[r²SCAN] MgZnPb4Sn2Se4S4 (space group Pm, monoclinic) (remark: doubtful: it includes the strain energy of another functional's geometry): ΔH_mix relative to MgPb2SnSe2S2 (P21/m) and ZnPb2SnSe2S2 (P21/m) = 14.74 meV atom⁻¹